Calculated properties

Q: What does GGA-PBE give for GeAs2STe3 (Imm2) (at 2 GPa)?
A: The maximum first-shell bond length around sulfur is 2.341 Å and the relative change in volume ΔV/V0 is -4.894 %.

Q: What does optB88-vdW give for InGa3P3Sb (Pmm2)?
A: The heat of formation is -0.26 eV/atom.

Q: What does MACE-MPA-0 (machine-learned potential) give for VTaO4 (P21)?
A: The lowest zone-centre optic mode frequency (negative when imaginary) is 102.6 1/cm.

Q: What does DFT-LDA give for trigonal Cd8 S7 Se1 (P3m1)?
A: The heat of formation is -0.67 eV/atom.